Calculated properties

Formula  Space group  Method  Occupation n_5d per W atom  Occupation n_4d per Mo atom  Normalized first moment of the occupied Mo 4d projected density of states about EF [eV]  Occupation n_5s per Te atom  Normalized first moment of the occupied Te 5s projected density of states about EF [eV]  Occupation n_5p per Te atom
Mo3 S4 Se2 Te2 W1  P3m1, trigonal  r2SCAN+rVV10  4.9  5.3  -3.39  1.8  -11.63  4.0